Computed values

KAgBiCl5 [C2/c] by r2SCAN+rVV10 -> mh at 12° to the (100) plane normal 1.9 mₑ, m*h,b 6.0 mₑ, mh at 12° to [001] 16 mₑ
Al2MgMnPt4 [R-3m] by r2SCAN -> free-carrier plasma energy without interband screening 6.80 eV, lowest bare plasma energy over all polarisations 6.51 eV, lowest plasmon energy 18.83 eV, plasmonic quality factor −ε1/ε2 at 633 nm 0.84, solar absorptance of an opaque sample 32 %, visible transmittance T_vis at a film thickness of 10 nm 42 %
Br12Mn5Pb [C2/m] by r2SCAN+U+rVV10 -> cell volume per atom 28.3 Å^3/atom
B4CrNb [P6/mmm] by r2SCAN -> maximum integrated spin magnetization within an atomic sphere 2.39 μB
Cu6Si [R-3m] by r2SCAN -> Vzz at the Si nucleus -0.29 ×10²¹ V/m², Si quadrupolar asymmetry parameter ηQ 0.00
AuNbZn4 [P6/mmm] by r2SCAN -> average Bader volume of Nb 15.4 Å³, average Bader volume of Au 21.5 Å³, average Bader volume of Zn 13.6 Å³
AuHf3Mn2 [P4/mmm] by r2SCAN -> magnetic moment per atom 0.00 μB/atom
Cl6GaPaTl [P-31c] by r2SCAN+rVV10 -> ΔEf -1.70 eV atom⁻¹
FeNiPd6 [P4/mmm] by r2SCAN -> real part of the dielectric function at 633 nm -18, ε″(633 nm) 22
FeIr3 [I4/mmm] by r2SCAN -> abs(m_spin) on Fe (SOC) 3.20 μB, abs(m_spin) on Ir (SOC) 0.15 μB, total ms (with SOC) 3.53 μB per formula unit
Ag3F7Pt [Cm] by r2SCAN -> elastic stiffness constant C11 55.7 GPa, elastic stiffness constant C12 42.2 GPa, elastic stiffness constant C13 41.0 GPa, elastic stiffness constant C22 61.0 GPa, elastic stiffness constant C23 44.9 GPa, elastic stiffness constant C33 64.5 GPa
CuTi3S6 [R-3] by r2SCAN -> partial DOS of Cu 3d states at EF per eV and Cu atom 0.15, partial DOS of Ti 3d states at EF per eV and Ti atom 0.96, partial DOS of S 3p states at EF per eV and S atom 0.11
CaLa2P6Ru6 [Immm] by r2SCAN -> bulk modulus B0 108 GPa
ClCuLaNb2O7 [P4/mmm] by r2SCAN shifted to the HSE06 gap -> refractive index n (λ → ∞) 2.18, electronic contribution to the dielectric constant 4.75, refractive index n (λ = 589 nm) 2.32, double refraction at long wavelengths 0.017, Δn(589 nm) 0.050, threshold energy for direct absorption of 1 per micrometer 2.59 eV
D022 NbPd3 [I4/mmm] by r2SCAN -> plasma energy 4.53 eV, vF,rms 5.12 ×10⁵ m/s, λ × ρ0 13.4 ×10⁻¹⁶ Ω m², smallest principal plasma frequency 3.61 eV, maximum plasma energy ħω_p 4.93 eV, ρλ product along the best axis 11.5 ×10⁻¹⁶ Ω m²
MgO10V4Zn [Amm2] by r2SCAN+U -> conduction-band density-of-states effective mass 12 mₑ, 300 K effective density of conduction-band states NC 1.1e+21 cm^-3, ΔE to next CB (same spin) 0.04 eV, hole effective mass 6.4 mₑ, effective hole mass for density of states calculations 12 mₑ, valence band effective density of states Nv at 300 K 9.9e+20 cm^-3
Cr2HfMgS6 [R3] by r2SCAN -> bulk modulus B0 91 GPa
Ag5Mg2Zn [Pbam] by r2SCAN -> Im ε_inter at ħω = 3 eV 6.4, Im ε_inter at ħω = 5 eV 3.0
B2Co5HfSc2 [P4/mbm] by r2SCAN -> bulk modulus 164 GPa
Ga2MoNiO6 [C2/c] by r2SCAN+U -> electron effective mass in a direction tilted 6 degrees from the perpendicular to the ab plane 7.3 mₑ, effective electron mass at 6° to the a direction 21 mₑ, electron effective mass me* along the b direction 28 mₑ
Sr2Mg3F10 [C2/m] by r2SCAN -> conduction-band density-of-states effective mass 0.52 mₑ, 300 K effective density of conduction-band states NC 9.3e+18 cm^-3, energy offset of the second conduction band from the first 1.37 eV, hole effective mass 19 mₑ, effective hole mass for density of states calculations 13 mₑ, valence band effective density of states Nv at 300 K 1.1e+21 cm^-3
AgAuCaSc [P4mm] by r2SCAN -> σ_abs/V for a small spherical nanoparticle in water at λ = 400–700 nm 34 μm²/μm³, σ_abs/V for a small spherical nanoparticle in water at λ = 700–1350 nm 7.4 μm²/μm³
Au2I8U [P-1] by r2SCAN+rVV10 -> ⟨q_Bader⟩(Au) 0.03 e, ⟨q_Bader⟩(U) 1.94 e, ⟨q_Bader⟩(I) -0.25 e
Al3HfZr5 [P63/mcm] by r2SCAN -> density of states at the Fermi level 0.80 per eV per atom